First-principles data

| Crystal | Space group | Method | Density [g/cm³] | Cohesive energy [eV/atom] | States at Fermi level [per eV per atom] |
|---|---|---|---|---|---|
| SnRh5Ba5 | P-6m2 | DFT (r2SCAN) | 6.85 | 3.93 | 0.94 |